Computed values

Within r2SCAN+rVV10, the band of the twist of CH2 bonded to C and Si (mixed with the rock of CH3 bonded to C; one mode per cell) at the reacting site before the step O-H* + O-Si(nPr)Cl2* → (O)2Si(nPr)Cl* + HCl (earlier: Si(nPr)Cl3 binds at O-H and loses Cl as HCl) on amorphous SiO$_{2}$ with 4.1 OH/nm² (A$_{cell}$ = 1.5 nm²) (remark: not checked against measurements; one small patch, and a learned potential made the glass) is found to have an infrared intensity (per cell, field normal to the surface) of 0.5 km/mol.